r²SCAN+rVV10 gives ThHf₃Sb (space group Cmcm) an average volume per atom of 25 A^3/atom.